Simulation summary

MnFe2Co3 intermetallic (No. 123) was studied in r2SCAN meta-GGA, where its a equals 2.841 Å, its cell parameter along the c axis equals 8.558 Å, its mass density equals 8.254 g/cm^3, its average nearest-neighbour interatomic distance equals 2.444 Å, its min. Co–1NN distance equals 2.423 Å and its d_max from Co to its first coordination shell equals 2.999 Å.
WSi3C4 (No. 38) was studied in r2SCAN meta-GGA, where its a equals 3.069 Å, its b lattice parameter equals 6.348 Å, its cell parameter along the c axis equals 9.130 Å, its mass density equals 5.903 g/cm^3, its average nearest-neighbour interatomic distance equals 1.902 Å and its min. Si–1NN distance equals 1.879 Å.